According to PBEsol, C on Ge's site next to interstitial H in diamond-cubic Ge [Fd-3m] (at the measured lattice, charge 0, C3v symmetry) has a d(H–C) at the defect (64-atom host supercell, 1 k-point) of 1.126 Å.
At the DD-PBE0 on HSE06 geometries level, Ba on Hf's site next to Ti on Hf's site in monoclinic HfO2 [P21/c] (charge -3, spin 1/2, about C1 symmetry, nucleus: Ti with 6 O at 1.83 to 2.24 Å, part of the defect and with the most spin) shows an integrated spin magnetization in the atom's Voronoi volume of 0.901 electrons.
At the optB88-vdW on rev-vdW-DF2 geometries level, an ordered monolayer of the thiol C2H6S (R-SH → RS* + ½ H2, R = ethyl) on adsorbate-free Ir(111) surface (3.93 molecules/nm², 1 per cell) (remark: not checked against measurements; noisy by about 0.05 eV) shows a work function of the bare surface of 5.77 eV.
According to PBEsol ΔSCF on r2SCAN geometries, a pair made of vanadium replacing Si and interstitial C in 4H-CSi (4H polytype, charge -1, on the Si site with 4 C at 1.88 to 1.89 Å and the C site with 4 Si at 1.89 Å, atom: V with 5 C at 1.63 to 2.47 Å, part of the defect) (remark: such values missed their lab check, which had only other elements; less sure, as charge may have moved towards the hole) has a core-level shift of the V 2p binding energy, referenced to vanadium (V) substituting for Si in charge state +1 of -3.16 eV.